Formula, System, Functional, Remark, Result
adsorbate-free W(110), "Cl atom (bonded to 3 W of the surface; one of 2 alike) of reacted BCl3 (split into BCl (on W) and 2 × Cl (on W)), coverage 0.88 per nm²", RPBE ΔSCF on r²SCAN+rVV10 geometries, not checked against measurements; other products may be lower, ΔBE(Cl 2p3/2) vs. Cl bonded to B in BCl3(g) (adsorbate-free surface work function Φ added) -2.49 eV
β-Si3N4 (0001) with surface densities of 6.0 nm⁻² for NH2 and 6.0 nm⁻² for NH, "Cl atom (in Cl2H3HfN2; bonded to Hf; accepting an H bond from N; one of 2 alike) of the adsorbed product of the step N-HfCl3* + N2H4 → N-HfCl2(NHNH2)* + HCl (earlier: HfCl4 binds at N-H and loses Cl as HCl), coverage 0.67 per nm²", HSE06 ΔSCF on r²SCAN+rVV10 geometries, not checked against measurements; the product may have lower forms, Cl 2p3/2 core-level shift with respect to Hf-bound Cl in gaseous HfCl4 -4.13 eV
adsorbate-free Ir(111), "Cl atom (bonded to B) of intact adsorbed BCl3, coverage 0.98 per nm²", PBEsol ΔSCF on r²SCAN+rVV10 geometries, "not checked against measurements; at best metastable, as a reacted form is lower", ΔBE(Cl 2p3/2) vs. Cl bonded to B in BCl3(g) (adsorbate-free surface work function Φ added) -2.70 eV
clean NiAl(110), "Cl atom (in Cl2HSi; bonded to Si; one of 2 alike) of reacted SiHCl3 (split into Cl2HSi (on Ni) and Cl (on Al and Ni)), coverage 1.08 per nm²", RPBE ΔSCF on r²SCAN+rVV10 geometries, not checked against measurements; other products may be lower, ΔBE(Cl 2p3/2) vs. Cl bonded to Si in SiHCl3(g) (adsorbate-free surface work function Φ added) -2.76 eV
"hydroxylated α-cristobalite SiO2(101) (single silanols, 4.9 OH/nm²)", "Cl atom (in Cl2H2HfN; bonded to Hf; one of 2 alike) of the adsorbed product of the step O-HfCl3* + NH3 → O-HfCl2(NH2)* + HCl (earlier: HfCl4 binds at O-H and loses Cl as HCl), coverage 0.61 per nm²", r²SCAN ΔSCF on r²SCAN+rVV10 geometries, not checked against measurements; the product may have lower forms, Cl 2p3/2 core-level shift with respect to Hf-bound Cl in gaseous HfCl4 -1.36 eV; Cl 2p3/2 initial-state shift vs. Hf-bound Cl in HfCl4(g) -0.85 eV; final-state component ΔE_final of the Cl 2p3/2 shift from Cl bonded to Hf in HfCl4 gas -0.51 eV
adsorbate-free Mo(110), "Cl atom (bonded to 3 Mo of the surface; one of 2 alike) of reacted TaCl5 (split into Cl3Ta (on Mo) and 2 × Cl (on Mo)), coverage 0.89 per nm²", PBEsol ΔSCF on r²SCAN+rVV10 geometries, not checked against measurements; other products may be lower, "Cl 2p3/2 binding energy plus the adsorbate-free surface's work function, minus the mean 2p3/2 binding energy of the inequivalent Cl atoms bonded to Ta in gaseous TaCl5 -1.72 eV"
bare amorphous InGaZnO4, "Cl atom (bonded to Mo, and to In of the surface) of intact adsorbed MoO2Cl2, coverage 0.86 per nm²", r²SCAN ΔSCF on r²SCAN+rVV10 geometries, "not checked against measurements; one small patch, and a learned potential made the glass; partly dissociated, with a bond stretched by over 18%; at best metastable, as a reacted form is lower", Cl 2p3/2 core-level shift with respect to Mo-bound Cl in gaseous MoO2Cl2 -1.69 eV; Cl 2p3/2 initial-state shift vs. Mo-bound Cl in MoO2Cl2(g) -0.33 eV; final-state component ΔE_final of the Cl 2p3/2 shift from Cl bonded to Mo in MoO2Cl2 gas -1.36 eV
"bare NiSi (010) substrate (Pnma axes, b < a, c)", "Cl atom (bonded to Ti, and to Si of the surface; one of 2 alike) of intact adsorbed TiCl4, coverage 0.89 per nm²", RPBE ΔSCF on r²SCAN+rVV10 geometries, "not checked against measurements; the thin slab distorts; the surface is metastable, as it has a lower form; may be in another magnetic state; at best metastable, as a reacted form is lower", ΔBE(Cl 2p3/2) vs. Cl bonded to Ti in TiCl4(g) (adsorbate-free surface work function Φ added) -2.16 eV
"(2×1)-reconstructed Si(100) surface with one Si–OH and one Si–H per dimer, all Si–OH on the same side of the row", "Cl atom (bonded to B; one of 3 alike) of intact adsorbed BCl3, coverage 0.85 per nm²", HSE06 ΔSCF on r²SCAN+rVV10 geometries, "not checked against measurements; at best metastable, as a reacted form is lower", Cl 2p3/2 core-level shift with respect to B-bound Cl in gaseous BCl3 -3.36 eV
amorphous Al2O3 with 7.2 OH per nm², "Cl atom (bonded to Si; Cl-Si 2.21 Å; one of 2 alike) of intact adsorbed Si2Cl6, coverage 0.90 per nm²", r²SCAN ΔSCF on r²SCAN+rVV10 geometries, "not checked against measurements; one small patch, and a learned potential made the glass; the surface is metastable, as it has a lower form; a bond of the surface opens", Cl 2p3/2 core-level shift with respect to Si-bound Cl in gaseous Si2Cl6 -2.64 eV; Cl 2p3/2 initial-state shift vs. Si-bound Cl in Si2Cl6(g) -1.73 eV; final-state component ΔE_final of the Cl 2p3/2 shift from Cl bonded to Si in Si2Cl6 gas -0.91 eV
bare Al(111), "Cl atom (bonded to Hf, and to Al of the surface; one of 2 alike) of intact adsorbed HfCl4, coverage 0.91 per nm²", PBEsol ΔSCF on r²SCAN+rVV10 geometries, not checked against measurements, ΔBE(Cl 2p3/2) vs. Cl bonded to Hf in HfCl4(g) (adsorbate-free surface work function Φ added) -2.98 eV
bare C54-TiSi2(001), "Cl atom (bonded to Ti of the surface; one of 3 alike) of reacted Si2Cl6 (split into Cl2Si2 (on Si and Ti), 3 × Cl (on Ti) and Cl (on Si and Ti)), coverage 0.64 per nm²", RPBE ΔSCF on r²SCAN+rVV10 geometries, "not checked against measurements; the thin slab distorts; the surface is metastable, as it has a lower form; other products may be lower", ΔBE(Cl 2p3/2) vs. Cl bonded to Si in Si2Cl6(g) (adsorbate-free surface work function Φ added) -4.88 eV
bare wurtzite ZnO(10-10), "Cl atom (bonded to 3 Zn of the surface) of the adsorbed product of the step MoO2Cl* → MoO2* + Cl* (earlier: MoO2Cl2 dissociates at its bond to Cl), coverage 0.75 per nm²", PBEsol ΔSCF on r²SCAN+rVV10 geometries, not checked against measurements; the product may have lower forms, Cl 2p3/2 core-level shift with respect to Mo-bound Cl in gaseous MoO2Cl2 -2.13 eV
adsorbate-free Ru(0001), "Cl atom (bonded to Ti, and to Ru of the surface; one of 2 alike) of intact adsorbed TiCl4, coverage 0.99 per nm²", RPBE ΔSCF on r²SCAN+rVV10 geometries, not checked against measurements, ΔBE(Cl 2p3/2) vs. Cl bonded to Ti in TiCl4(g) (adsorbate-free surface work function Φ added) -2.53 eV
bare RuAl(110), "Cl atom (bonded to Al, and to Ru of the surface; one of 2 alike) of intact adsorbed AlCl3, coverage 1.00 per nm²", PBEsol ΔSCF on r²SCAN+rVV10 geometries, "not checked against measurements; at best metastable, as a reacted form is lower", ΔBE(Cl 2p3/2) vs. Cl bonded to Al in AlCl3(g) (adsorbate-free surface work function Φ added) -2.73 eV
"(111) face of TiN with a full O adlayer, one-third H-capped, occupying the positions of the missing next N layer", "Cl atom (bonded to Hf; accepting an H bond from O; one of 4 alike) of intact adsorbed HfCl4, coverage 1.08 per nm²", RPBE ΔSCF on r²SCAN+rVV10 geometries, not checked against measurements; an idealized termination, ΔBE(Cl 2p3/2) vs. Cl bonded to Hf in HfCl4(g) (adsorbate-free surface work function Φ added) -3.99 eV
hydroxylated (-111) face of monoclinic-phase HfO2 bearing 2.3 terminal and 2.3 bridging OH groups per square nanometer, "Cl atom (in Cl3Si; bonded to Si) of the adsorbed product of the step O-H* + SiCl4 → O-SiCl3* + HCl, coverage 0.76 per nm²", HSE06 ΔSCF on r²SCAN+rVV10 geometries, not checked against measurements; the product may have lower forms, Cl 2p3/2 core-level shift with respect to Si-bound Cl in gaseous SiCl4 -3.27 eV
"hydroxylated β-Ga2O3(010), with 5.8 terminal OH and 5.8 bridging OH per nm²", "Cl atom (in Cl3Hf; bonded to Hf; one of 2 alike) of the adsorbed product of the step O-H* + HfCl4 → O-HfCl3* + HCl, coverage 0.73 per nm²", PBEsol ΔSCF on r²SCAN+rVV10 geometries, not checked against measurements; the product may have lower forms, Cl 2p3/2 core-level shift with respect to Hf-bound Cl in gaseous HfCl4 -2.39 eV
"AlN(10-10), with one NH2 on each top Al and one H on each top N", "Cl atom (in ClMoO2; bonded to Mo) of the adsorbed product of the step N-H* + MoO2Cl2 → N-MoO2Cl* + HCl, coverage 1.08 per nm²", PBEsol ΔSCF on r²SCAN+rVV10 geometries, not checked against measurements; the product may have lower forms, Cl 2p3/2 core-level shift with respect to Mo-bound Cl in gaseous MoO2Cl2 -3.97 eV
4H-SiC(0001) slab with one H atom bonded to each top-layer Si atom, "Cl atom (in ClMoO2; bonded to Mo) of the adsorbed product of the step Si-H* + MoO2Cl2 → Si-MoO2Cl* + HCl, coverage 1.02 per nm²", r²SCAN ΔSCF on r²SCAN+rVV10 geometries, not checked against measurements; the product may have lower forms, Cl 2p3/2 core-level shift with respect to Mo-bound Cl in gaseous MoO2Cl2 -2.09 eV; Cl 2p3/2 initial-state shift vs. Mo-bound Cl in MoO2Cl2(g) -0.58 eV; final-state component ΔE_final of the Cl 2p3/2 shift from Cl bonded to Mo in MoO2Cl2 gas -1.51 eV
bare rutile TiO2(110), "Cl atom (bonded to Ti of the surface) of the adsorbed product of the step HfCl4 → HfCl3* + Cl*, coverage 0.87 per nm²", PBEsol ΔSCF on r²SCAN+rVV10 geometries, not checked against measurements; the product may have lower forms, Cl 2p3/2 core-level shift with respect to Hf-bound Cl in gaseous HfCl4 -2.23 eV
"GaN(10-10), with one NH2 on each top Ga and one H on each top N", "Cl atom (in Cl3Hf; bonded to Hf; accepting an H bond from N; one of 3 alike) of the adsorbed product of the step N-H* + HfCl4 → N-HfCl3* + HCl, coverage 1.01 per nm²", r²SCAN ΔSCF on r²SCAN+rVV10 geometries, not checked against measurements; the product may have lower forms, Cl 2p3/2 core-level shift with respect to Hf-bound Cl in gaseous HfCl4 -3.39 eV; Cl 2p3/2 initial-state shift vs. Hf-bound Cl in HfCl4(g) -2.15 eV; final-state component ΔE_final of the Cl 2p3/2 shift from Cl bonded to Hf in HfCl4 gas -1.24 eV
bare Cu(111), "Cl atom (bonded to 3 Cu of the surface; one of 3 alike) of reacted SnCl4 (split into Cl2Sn (on Cu) and 2 × Cl (on Cu)), coverage 1.14 per nm²", PBEsol ΔSCF on r²SCAN+rVV10 geometries, not checked against measurements; other products may be lower, ΔBE(Cl 2p3/2) vs. Cl bonded to Sn in SnCl4(g) (adsorbate-free surface work function Φ added) -2.96 eV
bare InP(110), "Cl atom (bonded to In of the surface) of the adsorbed product of the step HfCl4 → HfCl3* + Cl*, coverage 0.68 per nm²", PBEsol ΔSCF on r²SCAN+rVV10 geometries, not checked against measurements; the product may have lower forms, Cl 2p3/2 core-level shift with respect to Hf-bound Cl in gaseous HfCl4 -3.55 eV